Simulation summary

We ran r2SCAN+rVV10 on a hexagonal wurtzite Al₀.₆₇Sc₀.₃₃N(0001) slab between the Ti-terminated (111) surfaces of two TiN electrodes shorted together (8 cation planes thick, ordered alloy with zigzag chains of the rarer cation, rock-salt TiN strained to fit the film, abrupt single-domain model, polarized from bottom to top, with one added N atom in the bottom electrode, one per 55 Å², neutral cell, planes counted from the interface that the polarization points away from) (remark: not checked against measurements; the electrode is strained by up to 5.6%; an electrode reconstructed; the added atom left the layer that it was put in) and found that its average atoms-in-molecules (AIM) charge per cation in cation layer 7 is 2.22 e and its average atoms-in-molecules (AIM) charge per cation in cation layer 8 is 1.74 e.